Simulation summary

La3TiO6 (space group Pm) by MACE-MPA-0 (machine-learned potential) => bulk modulus 110 GPa
GaBBi2 (space group P3m1) by PET-MAD-S 1.6 (machine-learned potential) => bulk modulus 49 GPa
WNbTe4 (space group P-6m2) by rVV10 => bulk modulus 39 GPa
MnKP2S7 (space group C2) by PET-OMat-S (machine-learned potential) => bulk modulus 14 GPa